We ran MACE-MPA-0 (machine-learned potential) on Sc6Bi2SbS3 [C2/m] (+1.6% uniaxial strain along [010], other dimensions held) and found that its ΔE vs. the undeformed cell is 1.845 meV per atom and its uniaxial normal stress (compression negative) is 1.675 GPa.
We ran PET-OMat-S (machine-learned potential) on Na2SiSeO6 [R3, No. 146] (+0.75% biaxial strain in the (11-20) plane) and found that its ΔE vs. the undeformed cell is 0.697 meV per atom and its mean in-plane stress σ∥ (positive = tensile) is 1.328 GPa.
When Be2Sn2P3As [C2, No. 5] (+2.4% biaxial strain in the (001) plane) is calculated with GGA-PBEsol, the ΔE vs. the undeformed cell is 10.32 meV per atom and the mean in-plane stress σ∥ (positive = tensile) is 3.336 GPa.
We ran PET-MAD-S 1.6 (machine-learned potential) on AgCuZnSiSe4 [I-4, No. 82] (+0.5% biaxial strain in the (100) plane) and found that its ΔE vs. the undeformed cell is 0.194 meV per atom and its mean in-plane stress σ∥ (positive = tensile) is 0.296 GPa.
When Mg2Zn2SeTe3 [P-4m2, No. 115] (+1.5% shear strain between [100] and [001]) is calculated with PET-OMat-S (machine-learned potential), the ΔE vs. the undeformed cell is 0.466 meV per atom and the shear stress component is 0.326 GPa.
When Pb3Sn3S4Se2 [P3m1, No. 156] (+1% uniaxial strain along [0001]) is calculated with LAK (remark: doubtful: it relaxed to a cell whose proportions differ from the given one's by over 8%), the ΔE vs. the undeformed cell is 0.102 meV per atom and the uniaxial normal stress (compression negative) is 0.156 GPa.
When In2Ga4AlP7 [Imm2, No. 44] (-1% uniaxial strain along [100]) is calculated with GGA-PBEsol, the ΔE vs. the undeformed cell is 0.807 meV per atom and the uniaxial normal stress (compression negative) is -1.202 GPa.
When MgMoN2 [P63/mmc] (+3% biaxial strain in the (10-10) plane) is calculated with rev-vdW-DF2, the ΔE vs. the undeformed cell is 28.61 meV per atom and the mean in-plane stress σ∥ (positive = tensile) is 15.09 GPa.
We ran PET-OMAD-S (machine-learned potential) on AgAl3As2Te2 [P-4m2] (+1.6% biaxial strain in the (100) plane) and found that its ΔE vs. the undeformed cell is 4.318 meV per atom and its mean in-plane stress σ∥ (positive = tensile) is 1.637 GPa.
When MoNiAl2 [Fm-3m, No. 225] (+2% biaxial strain in the (001) plane) is calculated with HSE03 (remark: doubtful), the ΔE vs. the undeformed cell is 8.477 meV per atom.
When aluminum nitride (AlN) (+0.75% shear strain between [0001] and [1-100]) is calculated with WC, the ΔE vs. the undeformed cell is 0.206 meV per atom and the shear stress component is 0.830 GPa.
We ran Tersoff (force field) on SiGe [Pmma] (+1.5% biaxial strain in the (010) plane) and found that its ΔE vs. the undeformed cell is 5.547 meV per atom and its mean in-plane stress σ∥ (positive = tensile) is 2.717 GPa.